We ran DFT (r2SCAN) on an O atom (bonded to 4 In; 3.81 Å from the defect) at interstitial H (charge +1; as a hydroxyl; nearest metals Zn at 2.3 Å, In at 2.4 Å, In at 2.4 Å, In at 2.6 Å and In at 3.7 Å) in amorphous indium-zinc oxide (5:1 In:Zn) (remark: not checked against measurements; a learned potential made the glass; without the cell's charged background, about 0.2 eV higher per unit of positive charge; with the core hole its sign may differ) and found that its initial-state O 1s binding-energy shift (relative to its element's mean in the defect-free film) is 0.08 eV and its initial-state O 1s binding-energy shift (relative to the same atom without the defect) is 0.17 eV.
We ran RPBE//rev-vdW-DF2 on the reaction SiH2Cl2* → SiHCl2* + H* on Si-terminated IrSi(011) (axes b < a < c) precovered with 4.4 PF3 per nm² (1.57 nm² of surface per periodic cell) and found that its reverse activation barrier from the separately adsorbed products is 0.63 eV, its energy of the transition state relative to the gas-phase reactant is 1.76 eV and its energy of the transition state less that on the clean surface, both relative to the gas is 1.39 eV.
When a free-standing (111) film of 6 cation layers cut from monoclinic (P21/c) ZrO2 (bare, doped with 2 La for Zr and 1 O vacancy per 49 Å² cell, dopants in the second cation layer) is calculated with LDA on r²SCAN+rVV10 geometries (remark: not checked against measurements), the solution energy (taking up hexagonal La2O3 and giving off monoclinic ZrO2) is 0.089 eV per La and the change on doping in the vacuum-level step (face near the dopants minus far face) is -0.59 eV.
When the band of the rock of CH3 bonded to C (the 3rd highest in wavenumber of 5 such; one mode per cell) at the reacting site after the step O-HfCl3* + tBuOH → O-HfCl2(OtBu)* + HCl (earlier: HfCl4 binds at O-H and loses Cl as HCl) on hydroxylated (101) face of α-cristobalite SiO<sub>2</sub> with 4.9 OH nm⁻² present as single silanols (cell covering 1.6 square nanometres) is calculated with r²SCAN+rVV10 (remark: such values missed their lab check in r2SCAN+rVV10; the product may have lower forms), the harmonic wavenumber is 957 cm-1 and the harmonic wavenumber with D in place of H is 726 cm-1.
We ran rev-vdW-DF2 on Si2H6 adsorbed on Si-terminated PtSi(011) (axes b < a < c) precovered with 6.3 Cl per nm² (1.58 nm² cell) and found that its longest Si-H bond length within the adsorbate is 1.50 Å and its Si-Si bond length within the adsorbate is 2.35 Å.
We ran harmonic transition-state theory on r²SCAN+rVV10//rev-vdW-DF2 on the reaction AlFI2* → AlI2* + F* on Al-terminated D023-ZrAl3(110) (remark: the same calculation in rev-vdW-DF2 missed its lab check on barriers) and found that its log10 of the forward rate constant in s⁻¹ (200 °C) is 7.3, its log10 of the forward rate constant in s⁻¹ (300 °C) is 8.3, its log10 of the forward rate constant in s⁻¹ (400 °C) is 9.0, its log10 of the backward rate constant in s⁻¹ (300 °C, per site at unit coverages) is 10.0 and its log10 of the reaction probability per collision from the gas (300 °C) is 0.0.
When an N atom (in H6NSi2; bonded to 2 Si, and to Hf of the surface) of reacted trisilylamine (split into H6NSi2 (on Hf) and SiH3 (on O)) on surface-fluorinated monoclinic HfO<sub>2</sub>(001) bearing 7.6 bridging fluorine atoms per square nanometer (coverage = 0.95/nm2) is calculated with HSE06 ΔSCF on r²SCAN+rVV10 geometries (remark: not checked against measurements; one of several forms of this termination; the surface is metastable, as it has a lower form; other products may be lower), the core-level N 1s binding-energy shift (relative to N bonded to 3 Si in gaseous SiH3(NSi2H6)) is -1.51 eV.
When P-doped 2H-WSe<sub>2</sub> (P63/mmc) with 2.08% of Se sites substituted (6.7×10²⁰ cm⁻³) (periodically doped bulk layered solid, neutral dopants, cell held at the pristine r2SCAN+rVV10 size and shape, no spin-orbit interaction) is calculated with LAK on r²SCAN+rVV10 geometries (remark: the same calculation in HSE06 missed its lab check; the sampled k-points may miss some valleys), the optical effective mass of the holes is 0.871 m_e and the unscreened plasma energy is 1.03 eV.
When a substitutional K impurity at the Al site (K<sub>Al</sub>) in ordered Ga<sub>0.875</sub>Al<sub>0.125</sub>As (space group F-43m) (alloy with an ordered atomic arrangement) is calculated with r²SCAN with HSE06 band edges, the highest stable charge is 0.00 e and the lowest stable charge is -2 e.
We ran r²SCAN molecular dynamics on one impact of a neutral 25 eV Ar atom on Mo(110)-(2×1)-O, 0.5 ML O in threefold hollow sites (incident along the normal, on a line that passes 0.97 Å from Mo 0.1 Å below the top and 1.70 Å from Mo at the top, slab at 0 K, depths below the host's highest atom, negative above it) (remark: one trajectory, not a mean) and found that its distance from the projectile to its nearest atom (at 38 fs) is 1.77 Å, its distance from the projectile to its nearest atom (at 53.2 fs) is 2.22 Å, its distance from the projectile to its nearest atom (at 65.1 fs) is 2.48 Å, its distance from the projectile to its nearest atom (at 76.2 fs) is 2.91 Å, its distance from the projectile to its nearest atom (at 97.8 fs) is 3.45 Å and its distance from the projectile to its nearest atom (at 108.6 fs) is 3.82 Å.
We ran hybrid DFT (HSE06) on the Te–S complex (Te<sub>Si</sub>–S<sub>Si</sub>) in diamond cubic Si (charge +1, spin 1/2, about Cs symmetry, nucleus: Si with 4 Si at 2.35 to 2.36 Å, 3.85 Å from the atom with the most spin, mean of 2 alike) (remark: probably depends on the cell's size; sensitive to the k-mesh) and found that its net spin on the atom (in its Voronoi cell) is 0.009 electrons, its net s spin on the atom (in its PAW sphere) is 0.002 electrons and its net p spin on the atom (in its PAW sphere) is 0.001 electrons.
We ran r²SCAN-D4//rev-vdW-DF2 on gaseous Li2(hmds)2(C4H10O)2 in the saturated vapor over solid Li2(hmds)2(C4H10O)2 (C4H10O has SMILES CCOCC) (molecular crystal, sp. gr. P-4n2, Z(primitive) = 2) (remark: the same calculation in rev-vdW-DF2 missed its lab check on differences between like compounds; melting and decomposition are ignored; this method overstates metal-organics' vapor pressures, on average over tenfold; a very soft mode may overstate the entropy and pressure) and found that its mole fraction (at the temperature where the vapor pressure is 1 Torr) is 0.83.
When a lone Pt adatom on 1.5% biaxially compressed Ag(111) is calculated with RPBE (remark: the same calculation in r2SCAN+rVV10 missed its lab check on metal adatoms), the adsorption energy from the free atom (negative if bound) is -3.145 eV.
When the aqueous cleavage of the As-O bond of As(OH)2-OAs(OH)2 (a cluster model of the native oxide of a III-V compound of As) by OH⁻ (3 additional explicit H₂O, etchant at 1 mol L⁻¹, associative reaction path) is calculated with PBE0-D3(BJ)/SMD//B3LYP-D4 (remark: this method missed its lab check; no saddle was found, so a constrained structure stands in for it; in ωB97M-V/SMD it lies below a neighboring minimum, so is no barrier from that side), the Gibbs energy of the second transition state relative to the separated reactants (As-O breaks, 25 °C) is 29.8 kJ/mol.
We ran r²SCAN+rVV10 on wurtzite GaN with 4.17% Be and 4.17% Ge on the cation sublattice (stress-free, single Ga<sub>44</sub>Be<sub>2</sub>Ge<sub>2</sub>N<sub>48</sub> special quasirandom structure, collective polarization reversal through the hexagonal-BN-like intermediate) (remark: not checked against measurements) and found that its switching barrier is 479.9 meV per formula unit, its energy of the reversed state relative to the start, with the dopants left in place is -0.7 meV per formula unit and its spontaneous polarization (half the charge switched along c) is 135.5 μC/cm².
We ran PW6B95-D3(BJ)//ωB97X-D3(BJ) on the protolytic elimination of HF from Ti(OH)<sub>3</sub>F + H<sub>2</sub>O to form Ti(OH)<sub>4</sub> in the gas phase (remark: the same calculation in ωB97M-V missed its lab check on activation energies; the saddle lies below the separated products) and found that its activation enthalpy at 298 K (from separated reactants, singlet path) is 33.5 kJ/mol.
When an O atom (bonded to 2 In and 1 Ga; 2.67 Å from the defect) at an O vacancy holding two H (charge +2; as one H on metal and a hydroxyl; the missing O was bonded to 3 In and 1 Ga; nearest metals In at 2.0 Å, In at 2.2 Å, Ga at 2.4 Å, In at 2.8 Å and In at 3.8 Å) in amorphous indium-gallium oxide (1:1 In:Ga) is calculated with HSE06 on r²SCAN geometries (remark: such values missed their lab check; a learned potential made the glass), the quadrupole coupling C_Q of ¹⁷O is 5.18 MHz.
We ran DFT (r2SCAN) on atomic Ge incorporated interstitially in a-C:H ([H] = 36 at.%) (charge state q = 0, arithmetic mean over cells) (remark: the glass is a bond-switching model; an electronic state is unsure) and found that its Bader charge of Ge (at the transition state of migration) is 0.51 e, its net spin moment (at the transition state of migration) is 0.0 μB, its distance from Ge to its nearest atom (at the transition state of migration) is 1.86 Å and its strain energy of the glass (at the transition state of migration) is 2.38 eV.
We ran HSEsol on the Li–Ge complex (Li<sub>Ga</sub>–Ge<sub>Ga</sub>) in wurtzite GaN (space group P6<sub>3</sub>mc) (charge-state-specific ground-state geometry) (remark: not checked against measurements) and found that its relaxation volume (charge +1, Fermi level at the valence band top) is 2.1 Å³, its relaxation volume (charge +1, Fermi level at the conduction band bottom) is 8.0 Å³, its slope of the formation energy with tensile biaxial strain in the (001) plane (charge +1, Fermi level at the valence band top) is -98 meV/%, its slope of the formation energy with tensile strain under uniaxial stress along [100] (charge +1, Fermi level at the valence band top, minimum over orientations) is -52 meV/% and its slope of the formation energy with tensile strain under uniaxial stress along [100] (charge +1, Fermi level at the valence band top, maximum over orientations) is -6 meV/%.
We ran hybrid DFT (HSE06) on a substitutional Si impurity at the Al site (Si<sub>Al</sub>) in theta-Al<sub>2</sub>O<sub>3</sub> (charge 0, spin 1/2, on the Al site with 4 O at a mean 1.77 Å, about C1 symmetry, nucleus: O with 1 Si at 1.69 Å and 2 Al at 1.88 to 1.92 Å, 1.69 Å from the atom with the most spin) (remark: this charge is never the stable one) and found that its principal ¹⁷O hyperfine value (smallest in size) is -108 MHz, its principal ¹⁷O hyperfine value (middle in size) is -108 MHz, its principal ¹⁷O hyperfine value (largest in size) is -136 MHz and its core-polarization part of the isotropic ¹⁷O hyperfine coupling is 5.35 MHz.
When a Ga atom (bonded to 4 O; 3.77 Å from the defect) at an O vacancy with one H 3.7 Å away (charge +1; as H on metal; the missing O was bonded to 3 In and 2 Zn; the metals nearest to the vacant site are Zn at 2.2 Å, In at 2.2 Å, In at 2.3 Å, In at 2.5 Å and Zn at 2.5 Å) in amorphous oxide with a metal composition of In:Ga:Zn = 2:1:3 is calculated with DFT (r2SCAN) (remark: not checked against measurements; a learned potential made the glass; without the cell's charged background, about 0.2 eV higher per unit of positive charge; with the core hole its sign may differ), the initial-state Ga 1s binding-energy shift (relative to its element's mean in the defect-free film) is 0.27 eV and the initial-state Ga 1s binding-energy shift (relative to the same atom without the defect) is 0.09 eV.
When a Zn atom (bonded to 4 O at 1.87 to 2.26 Å) in amorphous oxide with a metal composition of In:Ga:Zn = 1:4:1 (quenched structure 4, no defects) is calculated with LAK on r²SCAN geometries (remark: such values missed their lab check; a learned potential made the glass), the quadrupole coupling C_Q of ⁶⁷Zn is -37.7 MHz.
When the band of the bend of CH bonded to two C and Ru (the 3rd highest in wavenumber of 7 such; one mode per cell) at the reacting site after the step RuCp2 → C10H9Ru* + H* (RuCp2 dissociates at a C-H bond of a ring) on Ir(111) covered by a quarter monolayer of fcc-hollow O in a (2×2) structure (cell covering 1.0 square nanometres) is calculated with DFT (PBEsol) (remark: such values missed their lab check in r2SCAN+rVV10; the product may have lower forms), the harmonic wavenumber is 1213 cm-1.
We ran DFT (PBEsol) on diffusion of the pair of substitutional S and a vacancy on Si sites along the Σ11 (113)[1-10] symmetric tilt grain boundary in fluorite NiSi2 (remark: not checked against measurements) and found that its segregation energy from the same defect in bulk NiSi2 (negative if bound) is -1.21 eV.